| formula | symmetry | case | theory | remark | magnetic moment per atom [Bohr magnetons per atom] |
|---|---|---|---|---|---|
| orthorhombic yttrium orthochromite | - | -0.5% (001) biaxial strain | PBE | not the ground state | 0.60 |
| monoclinic Br2Cl2MnNi | C2/m, monoclinic | - | PBE | - | 1.17 |
| monoclinic NaS2V | C2/m, monoclinic | +1.5% (001) biaxial strain | r2SCAN | - | 0.00 |
| monoclinic F5Mn6O7 | Cm, monoclinic | - | r2SCAN | - | 1.28 |
| rhombohedral BiFeLaO6Sc | R3, rhombohedral | uniaxial [0001] strain of +0.75% | r2SCAN | not the ground state | 0.50 |
| titanium(III) fluoride (TiF3) | - | 2D form, both in-plane lattice constants changed by +1% | r2SCAN | - | 0.25 |
| tetragonal FeRuTa2 | P4/mmm, tetragonal | - | LDA | - | 0.32 |
| KCo2Hg9 | P6/mmm | +1% uniaxial strain along [1-100] | PBE | - | 0.20 |
| GdSn3 | P4/mmm | - | r2SCAN | - | 0.00 |
| monoclinic Al2Fe2O9V2 | P2, monoclinic | - | PBE+U | - | 0.00 |
| ScNi6Bi2 | P3m1 | - | PBE | - | 0.13 |
| rhombohedral FeMgO2 | R-3m, rhombohedral | -1.6% (0001) biaxial strain | PBE | - | 1.00 |